Simulation summary

| Compound | Space group | Case | Method | Remark | Result |
|---|---|---|---|---|---|
| molybdenum (Mo) | Im-3m | Re on Mo's site at the 1/2⟨111⟩ edge dislocation, slip vector 1/2⟨111⟩ on (110), line sense along ⟨112⟩, one defect per 7.7 Å of dislocation length | RPBE on PBEsol geometries | the same calculation in r2SCAN missed its lab check in other metals | binding energy to the dislocation (positive if they attract) 0.29 eV |
| breakdown of CHC already adsorbed on Si-terminated Mo₃Si(110) into CH* and adsorbed C | - | - | r²SCAN+rVV10//rev-vdW-DF2 | the same calculation in rev-vdW-DF2 missed its lab check | activation barrier from the adsorbed reactant 1.71 eV |
| a-In–Ga–Zn–O with cation ratio In:Ga:Zn = 1:2:1 | - | O atom (neighbours Ga at 1.85 Å (which has 4 O), Ga at 1.99 Å (5 O), In at 2.24 Å (6 O), In at 2.47 Å (6 O); 2.54 Å from the defect) at an O vacancy (charge +2; the missing O was bonded to 1 In and 2 Ga; nearest metals Ga at 2.1 Å, In at 2.4 Å, Ga at 2.5 Å, Ga at 3.2 Å and Ga at 3.4 Å), broadening width 1 eV, energies corrected to reproduce the experimental peak in ZnO | LAK with a full core hole on r²SCAN geometries | such values missed their lab check; a learned potential made the glass | onset of the O K-edge absorption (where the cross-section reaches 0.25 Mb) 532.18 eV; centroid of the O K-edge absorption (over 528 to 548 eV) 538.49 eV; peak energy of the O K-edge absorption (1st of 2 peaks) 533.5 eV; peak energy of the O K-edge absorption (2nd of 2 peaks) 539.1 eV |
| wurtzite CoO(0001) with 5.7 bridging OH per nm² (a model of cobalt's native oxide) | - | tetrakis(dimethylamido)hafnium adsorbed on a full inhibitor layer of butanethiol (bound by BuSH + OH* → C4H9S* + H2O; 5.7 per nm²), 1.40 nm² cell | rev-vdW-DF2//r²SCAN+rVV10 | not checked against measurements; this method nearly closes the oxide's gap | molecular adsorption energy (negative if bound) -0.50 eV |
| bare anatase TiO2(101) | - | surface Ti atom (bonded to 5 O, and to N of the adsorbate; 0.5 Å below the adsorbate-free surface's top heavy atom) beside the adsorbed product of the step Hf(NMe2)4 → Hf(NMe2)3* + NMe2*, coverage 0.86 per nm² | PBEsol ΔSCF on r²SCAN+rVV10 geometries | its lab check passed, but had no case like this; the product may have lower forms; less sure, as electrons probably drifted into a level that the hole pulls down; less sure for a transition metal in a compound | core-level Ti 2p3/2 binding-energy shift (relative to the substrate's own line) -0.60 eV |
| amorphous HfO2 with 6.7 OH per nm² | - | surface Hf atom (bonded to 6 O, and to C of the adsorbate; 3.3 Å below the adsorbate-free surface's top heavy atom) beside intact adsorbed CO, coverage 0.84 per nm² | r²SCAN ΔSCF on r²SCAN+rVV10 geometries | its lab check passed, but had no case like this; one small patch, and a learned potential made the glass; its calibration, in a metal, may not carry over; less sure for a transition metal in a compound | core-level Hf 4f7/2 binding energy (from the vacuum level of the adsorbate-free surface, calibrated to one measured line) 20.81 eV |
| silica (SiO₂) | - | recoiling O atom, α-quartz phase, one run, 17.2 eV primary knock-on atom with 2 bonds to Si, 180 atoms, T = 0 K, initial velocity along [1 -0.75 -0.25 0.2] at 66° to one of its bond vectors, aimed 1.4 Å off the O atom 3.0 Å ahead | r²SCAN molecular dynamics | may be off, as a trajectory didn't conserve energy well | kinetic energy of the struck atom (at 29 fs) 2.25 eV; kinetic energy of the struck atom (at 41.4 fs) 1.11 eV; kinetic energy of the struck atom (at 64.2 fs) 0.23 eV; kinetic energy of the struck atom (at 94.18 fs) 0.08 eV; kinetic energy of the struck atom (at 138.39 fs) 0.53 eV; kinetic energy of the struck atom (at 207.98 fs) 0.06 eV |
| bare W(110) | - | reaction Ru(EtCp)2 → C14H17Ru* + H* (by C-H scission; Ru(EtCp)2 = bis(ethylcyclopentadienyl)ruthenium) at a full inhibitor layer of 3-hexyne (bound by hexyne → C6H9* + ½ H2; 3.4 per nm²), 1.48 nm² cell | rev-vdW-DF2//r²SCAN+rVV10 | not checked against measurements | reaction energy (from the separated reactants to the adsorbed products) 0.87 eV |
| B-niobium pentoxide | - | P substituting for Nb | hybrid DFT (HSE06) | the host's gap is unsure | transition level above valence band (+2/0) 1.63 eV; transition level below conduction band (+2/0) 2.54 eV |
| WSi2 | I4/mmm | free-standing 2.97 nm thick (101) film, 30 atomic layers, both faces Si-terminated and cut 0.99 Å above the next W layer | RPBE on rescaled r²SCAN geometries | this method missed its lab check on elements' work functions | work function 4.96 eV |
| bare Co(0001) surface | - | MoF6 adsorbed, supercell area of 0.84 nm² | r²SCAN+rVV10 | - | change in the cell's dipole moment on adsorption (positive if its positive end points outward) -0.40 e Å; change in work function on adsorption 0.87 eV; zero-point correction to the adsorption energy -0.03 eV; harmonic entropy of adsorption (250 °C, 1 bar) -147 J/(mol K) |
| silicon (Si) | - | Au interstitial, overall spin moment 0 μB when the defect charge is +1, 1 μB when it is 0 | DFT (r2SCAN) | one charge is never the lowest (negative U); one vibration describes it poorly; from an extrapolated curve; such barriers missed their lab check, and real ones can be far lower | classical capture barrier from the configuration-coordinate curves (electron capture at charge +1) 0.00 eV; Marcus capture barrier (electron capture at charge +1) 0.00 eV |